First-principles data

According to r2SCAN+rVV10, LiMg2InTe4 in #121 has a theoretical density of 4.27 g/cm³, an energy above the lowest-energy combination of other phases of 3 meV atom⁻¹ and a cohesive energy of 3.12 eV atom⁻¹.
According to DFT (r2SCAN), Co2ZnSi in #225 has a theoretical density of 8.11 g/cm³, an energy above the lowest-energy combination of other phases of 31 meV atom⁻¹, a cohesive energy of 4.14 eV atom⁻¹ and a DOS at the Fermi level of 0.30 per eV per atom.
According to DFT (r2SCAN), B2 ScRh has a theoretical density of 7.42 g/cm³, an energy above the lowest-energy combination of other phases of -132 meV atom⁻¹, a cohesive energy of 5.80 eV atom⁻¹ and a DOS at the Fermi level of 0.27 per eV per atom.
According to r2SCAN+rVV10, PS2 in #4 has a theoretical density of 2.37 g/cm³, an energy above the lowest-energy combination of other phases of 98 meV atom⁻¹ and a cohesive energy of 3.35 eV atom⁻¹.
According to DFT (r2SCAN), DyV2Fe10 in Immm has a theoretical density of 7.85 g/cm³, an energy above the lowest-energy combination of other phases of 56 meV atom⁻¹ and a DOS at the Fermi level of 0.52 per eV per atom.
According to DFT (r2SCAN), Zr2TiN in #71 has a theoretical density of 5.99 g/cm³, an energy above the lowest-energy combination of other phases of 31 meV atom⁻¹, a cohesive energy of 6.25 eV atom⁻¹ and a DOS at the Fermi level of 0.60 per eV per atom.
According to DFT (r2SCAN), Sc5HfN5 in #12 has a theoretical density of 5.71 g/cm³, an energy above the lowest-energy combination of other phases of 25 meV atom⁻¹, a cohesive energy of 6.56 eV atom⁻¹ and a DOS at the Fermi level of 0.28 per eV per atom.
At the DFT (r2SCAN) level, Cu2HgSiTeS3 in #8 shows a theoretical density of 5.66 g/cm³, an energy above the lowest-energy combination of other phases of 91 meV atom⁻¹ and a cohesive energy of 3.38 eV atom⁻¹.